DFT results

Formula & Case & Theory & Remark & Average distance from the boron atom in the uppermost atomic layer to the host atoms bonded to it [Å] & Mean B–host bond distance with B in the 2nd atomic layer [Å] & Average bond length between B in the third atomic layer and its host neighbors [Å] & Mean length of the B atom's bonds to the host (in the fourth atomic layer) [Å] & d$_{avg}$ of the B–host bonds with B in atomic layer 6 [Å] & Mean length of the B atom's bonds to the host (in the top atomic layer, without that site's Cl) [Å] \\
\hline
Ge(110):Cl & neutral B atom on Ge's site, 1.36 nm² cell & r2SCAN+rVV10 & includes the strain of a crowded layer & 2.10 & 2.11 & 2.13 & 2.14 & 2.15 & 2.04 \\